First-principles data

- sapphire (Al2O3), oxygen divacancy (V(O)–V(O)), -1 charge state, S = 1/2, near-Ci symmetry: DD-PBE0 on HSE06 geometries N↑ − N↓ summed over all Al atoms 0.76 electrons, N↑ − N↓ summed over all O atoms 0.23 electrons